DFT results

* intermetallic Mg4Rh3Ni (R-3m), neutral rhodium vacancy defect (VRh) (8-fold site), 32-atom cell: r²SCAN+rVV10 density of states N(E) averaged over approximately E_F ± 0.4 eV 0.545 states/eV per atom